NaScTe2 (R-3m); r2SCAN; net magnetization: 0.00 μB/atom
BiTe (P-3m1); r2SCAN+D4; net magnetization: 0.00 μB/atom
Ag2ZnSiO4 (Pc); HSE06; net magnetization: 0.00 μB/atom
Ho5CuS4 (I4/m); r2SCAN (remark: 4f moments left out); net magnetization: 0.00 μB/atom
DyRhSi (Pnma); r2SCAN (remark: 4f moments left out); net magnetization: 0.00 μB/atom
Ba3Tl4Pb7 (C2/m); r2SCAN; net magnetization: 0.00 μB/atom
GaAl3 (Pm-3m); r2SCAN+rVV10; net magnetization: 0.00 μB/atom
Dy3MgMn4Si4 (P4mm); r2SCAN (remark: 4f moments left out); net magnetization: 0.00 μB/atom
Ca2LaSi4 (Immm); r2SCAN; net magnetization: 0.00 μB/atom
La2Te (Pnma); r2SCAN+rVV10 (remark: the magnetic order is undecided); net magnetization: 0.00 μB/atom
Gd4Mo4O11 (Pbam); r2SCAN+U; net magnetization: 0.00 μB/atom
Sn4Se4Br (P-3m1); r2SCAN+rVV10; net magnetization: 0.00 μB/atom
Y3S4 (C2/m); r2SCAN+rVV10; net magnetization: 0.00 μB/atom
RuIr2Te6 (C2/m); r2SCAN; net magnetization: 0.00 μB/atom
NiAs-type CuSn (P63/mmc); r2SCAN; net magnetization: 0.00 μB/atom
Hg4In5Te (C2/m); r2SCAN+rVV10; net magnetization: 0.00 μB/atom
Ga2GeO5 (Pnnm); r2SCAN; net magnetization: 0.00 μB/atom
TlBrF (P4/mbm); r2SCAN; net magnetization: 0.00 μB/atom
MgHgSi2As4 (I-4); r2SCAN; net magnetization: 0.00 μB/atom
RbSn2Sb2 (C2/m); r2SCAN+rVV10; net magnetization: 0.00 μB/atom
MgZn2N2 (P-3m1); r2SCAN; net magnetization: 0.00 μB/atom
MoRu7 (P-6m2); r2SCAN; net magnetization: 0.00 μB/atom
CaErTe2 (R-3m); r2SCAN+rVV10 (remark: 4f moments left out); net magnetization: 0.00 μB/atom
Al5As3Se3 (Pmm2); r2SCAN+rVV10; net magnetization: 0.00 μB/atom